DFT results

## MnF<sub>3</sub> in Pm-3m, no. 221
SevenNet-l3i5 (machine-learned potential) results
remark: without LO-TO splitting
highest zone-center phonon: 385 cm⁻¹

## BaMg2Au2 in I4/mmm
BEEF-vdW results
formation energy: -0.63 eV per atom

## AgLiHgSiTe<sub>4</sub> in I-4, no. 82
AM05 results
remark: doubtful: it includes the strain energy of another functional's geometry
formation energy: -0.24 eV per atom

## SnSi<sub>2</sub>Ge<sub>3</sub> in I-4m2, no. 119, -1% [001] uniaxial strain
r²SCAN-L results
volume: 23.6 Å³ per atom

## RbNaZn2Sb2 in P-3m1
PBEsol results
elastic constant C13: 10.73 GPa
elastic constant C33: 24.09 GPa
elastic constant C44: 13.55 GPa
Poisson's ratio (Hill average): 0.212
longitudinal speed of sound in a polycrystal: 3.422 km/s
transverse speed of sound in a polycrystal: 2.070 km/s

## AgCaAsS4 in I-4
PBEsol results
electron effective mass: 0.31 electron masses

## CsAgMgTe<sub>2</sub> in I-4m2, no. 119, +1.5% [100] uniaxial strain
r²SCAN+rVV10 results
volume: 33.2 Å³ per atom

## Ba2AgCuAs2 in P-6m2
PBEsol results
density of states within about 0.2 eV of the Fermi level: 0.083 states/eV per atom
shear modulus (Hill average): 33.18 GPa
Young's modulus (Hill average): 83.04 GPa
elastic constant C11: 114.2 GPa
elastic constant C12: 38.60 GPa
elastic constant C13: 33.21 GPa

## InSiP in R3m, no. 160
MACE-MPA-0 (machine-learned potential) results
lowest optical phonon at the zone centre (negative if imaginary): 49.12 cm⁻¹

## Hf2SiO in P63/mmc
MS2 results
formation energy: -1.40 eV per atom

## infinite-layer LaNiO<sub>2</sub>, -1.6% biaxial strain parallel to (001)
r2SCAN results
remark: doubtful
lowest optical phonon at the zone centre (negative if imaginary): 80.87 cm⁻¹

## ScGaAl<sub>2</sub>N<sub>4</sub> in R3m, no. 160, (0001)-plane biaxial strain: +2.25%, cell clamped out of plane
r2SCAN results
mean distance to the nearest neighbour: 1.950 Å
shortest distance from Sc to its first shell of neighbours: 2.052 Å
longest distance from Sc to its first shell of neighbours: 2.144 Å

## PdO<sub>2</sub>F in C222<sub>1</sub>, no. 20, same cell size and shape as NiO<sub>2</sub>F
r2SCAN results
remark: without LO-TO splitting
highest zone-center phonon: 1059 cm⁻¹

## MoPt<sub>3</sub> in Pm-3m, no. 221, same cell size and shape as CrPt<sub>3</sub>
LDA results
magnetic moment: 0.00 μB per atom

## ordered MgSe<sub>0.5</sub>Te<sub>0.5</sub> in I-42d, no. 122
r2SCAN results
remark: without LO-TO splitting
highest zone-center phonon: 305 cm⁻¹

## Sr<sub>6</sub>SnO<sub>8</sub> in Fm-3m, no. 225
PBEsol results
calculated band gap: 2.41 eV

## Ga<sub>3</sub>AlNAs<sub>3</sub> in Pm, no. 6
r2SCAN results
shortest distance from As to its first shell of neighbours: 2.358 Å
longest distance from As to its first shell of neighbours: 2.560 Å

## Hf<sub>2</sub>GaBi<sub>3</sub> in P-4m2, no. 115, -3% biaxial strain parallel to (001)
PBEsol results
volume: 22.5 Å³ per atom

## Na2PdS2 in Cmc21
r²SCAN+rVV10 results
volume: 19.6 Å³ per atom

## CoNiW<sub>2</sub>P<sub>4</sub> in P-3m1, no. 164
PBEsol results
lowest optical phonon at the zone centre (negative if imaginary): 100.8 cm⁻¹

## delta-AuSn, -1.2% biaxial strain parallel to (0001)
vdW-DF results
lowest optical phonon at the zone centre (negative if imaginary): 51.34 cm⁻¹

## Zn<sub>2</sub>PbSiSbP<sub>3</sub> in P1, no. 1
rev-vdW-DF2 results
remark: doubtful: it includes the strain energy of another functional's geometry
formation energy: -0.04 eV per atom

## RbKAgNbO<sub>4</sub> in I-4, no. 82
HSE06 results
volume: 20.5 Å³ per atom

## ordered Sc<sub>0.75</sub>In<sub>0.25</sub>N in I4/mmm, no. 139, pressure: 1.5 GPa
GLLB-SC results
calculated smallest direct gap: 2.189 eV

## Ga<sub>2</sub>AlN<sub>3</sub> in P3m1, no. 156, +2% [0001] uniaxial strain
r2SCAN results
mean transverse strain: -0.311 %

## Ga<sub>5</sub>AlAs<sub>4</sub>Sb<sub>2</sub> in Pmm2, no. 25
HSE06 results
longitudinal speed of sound in a polycrystal: 4.872 km/s
transverse speed of sound in a polycrystal: 2.865 km/s
elastic Debye temperature: 324.0 K

## Rh2O3(II)-type In<sub>2</sub>O<sub>3</sub>, +3% biaxial strain parallel to (001)
HSE06 results
calculated band gap: 2.15 eV
measured: unstrained In2O3 (Ia-3): band gap = 2.62 eV (single crystal, indirect forbidden transition, optical absorption)

## La<sub>4</sub>N<sub>3</sub> in Pm-3m, no. 221
optB88-vdW results
formation energy: -1.33 eV per atom

## NaCl-type BAs
r²SCAN+SOC results
remark: doubtful: it includes the strain energy of another functional's geometry
energy relative to the zinc blende structure: 1032 meV/atom

## ZrAgGa in C2/m, no. 12
HSE06 results
volume: 18.5 Å³ per atom

## MoAs2 in C2/m, +1.6% biaxial strain in the (001) plane
r2SCAN results
lowest optical phonon at the zone centre (negative if imaginary): 139.7 cm⁻¹

## BeHgS<sub>2</sub> in R3m, no. 160
PBEsol results
volume: 19.3 Å³ per atom